Simulation summary

Q: What does r2SCAN+rVV10 give for the reaction C4H4N* + H2O → pyrrole + OH* at a full inhibitor layer of pyrrole (bound by pyrrole → C4H4N* + ½ H2; 4.7 per nm²) on bare W(110) (1.48 nm² cell)?
A: The Bader charge of the reacting N atom at the transition state is -1.19 e, the Bader charge of the reacting O atom at the transition state is -1.20 e and the Bader charge of the reacting H atom at the transition state is 0.47 e.

Task: estimate the r2SCAN+rVV10 result for the reaction Ru(tmm)(CO)3 → Ru(tmm)(CO)2* + CO (Ru(tmm)(CO)3 = tricarbonyl(trimethylenemethane)ruthenium) on TiN(111) with NH adsorbed at full coverage in the would-be N positions of the next layer (0.93 nm² of surface per supercell).
Answer: Bader charge of the reacting N atom at the transition state -1.46 e, Bader charge of the reacting H atom at the transition state 0.38 e, Bader charge of the reacting Ru atom at the transition state 0.75 e and Bader charge of the reacting C atom at the transition state 1.14 e